Q: What does HSE06 give for the magnesium interstitial (Mg_i) in Al7BN8 in Cm (alloy with ordered site occupancies)?
A: The closest magnesium–nitrogen distance, charge state +2 is 1.91 angstrom.

Task: estimate the HSE06 result for interstitial Mg in alpha-Si3N4 in P31c.
Answer: closest magnesium–nitrogen distance, charge state +2 2.22 angstrom and closest magnesium–nitrogen distance, charge state 0 2.24 angstrom